DFT results

Formula; Case; Method; Remark; Result
Co(iPr-amd) adsorbed on Co(0001); iPr-amd: N,N'-diisopropylacetamidinate; rev-vdW-DF2; -; "shortest bond from adsorbate Co to surface Co 2.17 Å; shortest bond from adsorbate N to surface Co 2.03 Å; longest C-C bond length within the adsorbate 1.53 Å; Co-N bond length within the adsorbate 1.96 Å; longest C-N bond length within the adsorbate 1.51 Å"
clean platinum (111) surface; "reaction Hf(NMe2)4 → Hf(NMe2)3* + NMe2* (Hf(NMe2)4 = tetrakis(dimethylamido)hafnium) at a full inhibitor layer of 3-hexyne (bound by hexyne → C6H9* + ½ H2; 3.0 per nm²), 1.67 nm² surface unit cell, gas-phase pressure of 10 Pa"; transition-state theory on optB88-vdW//r2SCAN+rVV10; "not checked against measurements; from a constrained structure, not a true saddle; the final products' energy is unknown; with estimated vibrations"; "log10 of the net rate per site in s⁻¹, ignoring competing reactions (150 °C) -49.4; log10 of the net rate per site in s⁻¹, ignoring competing reactions (250 °C) -41.4; log10 of the net rate per site in s⁻¹, ignoring competing reactions (350 °C) -35.9"
H2O2 adsorbed on α-cristobalite SiO2(101) with 4.9 Si-CH3 per nm²; coverage 0.61 per nm², intact; RPBE-D3//r2SCAN+rVV10; not checked against measurements; adsorption energy (negative if bound) -0.40 eV
surface reaction CH3CH(a) → CH3C(a) + H(a) on the N termination of ε-TaN(10-11); -; rev-vdW-DF2; not checked against measurements; reaction energy (each species adsorbed separately) -0.69 eV